bare HfO2(-111) in the monoclinic phase, reaction Sn(NMe2)4 → Sn(NMe2)3* + NMe2* (dissociative adsorption), 1.31 nm² supercell
functional: r2SCAN+rVV10
remark: crowded by its periodic images; the saddle covers only a later part of the step
d(Sn–O) at the TS (bond formed): 1.99 Å
d(N–Hf) at the TS (bond formed): 2.21 Å
transition-state interatomic distance of the Sn–N bond broken in the reaction: 2.91 Å
lower-bound estimate of the transition structure's imaginary frequency: 43 1/cm

In-Ga-Zn oxide (amorphous, 3:2:1 metal atomic ratio), In atom (with a share of the trapped electrons; neighbours O at 2.16, 2.19, 2.26 and 2.38 Å; nearest metal In at 3.12 Å; 3.23 Å from the defect) at interstitial H (charge -1; as a hydroxyl; nearest metals Ga at 2.5 Å, In at 2.6 Å, Zn at 2.6 Å, Zn at 3.0 Å and In at 3.1 Å)
functional: r2SCAN
remark: a learned potential made the glass; it may ionize in a larger cell; metals trap two of the electrons, and in HSE06 such forms are almost never as stable as charge +1; includes a lasting rearrangement of the glass
increase in s-electron count within the atomic sphere relative to the same atom without the defect: 0.12

a Si dangling bond (backed by three Si) near the interface of HfSiO4 on Si(001), 0.5 Å into the Si from interface 2, the lower (001) face of Si against HfSiO4, total charge 0, reaction: Si-Cl + H2O → Si-OH + HCl
functional: HSE06 + transition-state theory with a kT/h prefactor
remark: one path at one site in one model; more than one step, with one saddle converged; not checked against measurements
log10(k_forward [s⁻¹]), ZPE included, at 125 °C: -3.1
log10(k_forward [s⁻¹]), ZPE included, at 400 °C: 3.7

In-Ga-Zn oxide (amorphous, 1:3:2 metal atomic ratio), metal with a share of the trapped electrons at an O vacancy holding one H (charge -1; with two electrons trapped on metals)
functional: r2SCAN
remark: such values missed their lab check, which had only other elements; a learned potential made the glass; some sites may ionize in a larger cell; some sites include a lasting rearrangement of the glass; most sites are probably less stable than at charge +1
average absolute ¹¹⁵In quadrupole coupling constant C_Q over 13 sites occupied by In: 333 MHz
unsigned quadrupolar coupling C_Q of the ¹¹⁵In nucleus, lowest value among 13 sites where the species is In: 158 MHz
¹¹⁵In quadrupole coupling e²qQ/h (C_Q), largest magnitude among 13 sites occupied by In: 522 MHz
standard deviation (1σ) of the magnitude of the ¹¹⁵In quadrupolar coupling constant C_Q over 13 In sites: 106 MHz
site-averaged magnitude of C_Q for ¹¹⁵In coordinated to 3 O (5 sites): 387 MHz
site-averaged magnitude of C_Q for ¹¹⁵In coordinated to 4 O (8 sites): 300 MHz

hydrogen transfer from NH2* to the Sc/Si-terminated ScSi(010) surface (c < a < b axis convention) to give NH* and H*
functional: r2SCAN+rVV10//rev-vdW-DF2
remark: not checked against measurements
reaction energy E_rxn, non-interacting separate adsorbates: 0.61 eV

otherwise H-saturated 3C-SiC(001)-2×1 slab, reaction SiCl3CH3(g) → SiCl2CH3* + Cl* (dissociative adsorption) at the two atoms of one dimer (bare Si and bare Si), 1.52 nm² supercell
functional: r2SCAN+rVV10
remark: this method missed its lab check on barriers
transition-state energy relative to the adsorbed state: 0.15 eV
apparent activation energy (TS relative to the separated reactants): -0.39 eV
reverse reaction barrier: 2.41 eV
energetic span δE, max(E_j − E_i) with state j after state i: 0.15 eV

MgAl2O4 spinel in Fd-3m, Fe at an interstitial site
functional: HSE06
d_NN(Fe–O) at q = +3: 1.91 Å
d_NN(Fe–O) at q = +2: 1.87 Å
d_NN(Fe–O) at q = +1: 1.94 Å
d_NN(Fe–O) at q = 0: 1.79 Å
d_NN(Fe–O) at q = -1: 1.91 Å

As vacancy with added NH near the interface of Al2O3 on As-terminated In0.5Ga0.5As(001), distance from interface 1 1.1 Å, within In0.5Ga0.5As, upper (001) face ending in As and adjoining Al2O3
functional: TASK
remark: one site in one model; a metastable level in HSE06; includes a wider rearrangement of the stack; the same calculation in HSE06 missed its lab check
thermodynamic charge-state transition energy (0/-1) from the valence band top of In0.5Ga0.5As: 0.48 eV